Calculated properties

Formula; System; Method; Remark; Isotropic component of the ⁶⁹Ga hyperfine coupling tensor [MHz]; Smallest-magnitude principal component of the ⁶⁹Ga HFC tensor [MHz]; Intermediate-magnitude ⁶⁹Ga A-tensor principal component [MHz]; ⁶⁹Ga hyperfine principal value (largest in magnitude) [MHz]
amorphous Ga-Zn oxide (Ga:Zn = 2:1); "Ga atom (neighbours O at 1.80, 1.84, 1.85 and 1.89 Å; nearest metal Ga at 2.95 Å; 4.45 Å from the defect) at an O vacancy (charge +1; the missing O was bonded to 2 Ga and 1 Zn; nearest metals Ga at 1.6 Å, Zn at 1.8 Å, Ga at 3.1 Å, Zn at 3.3 Å and Ga at 3.5 Å)"; DFT-r2SCAN; "not checked against measurements; a learned potential made the glass; this method's Ga and In couplings were 30 to 70% too small in two measured radicals; the isotropic part lacks core polarization; this form is never the stable one in HSE06"; 87.6; 84.2; 84.4; 94.2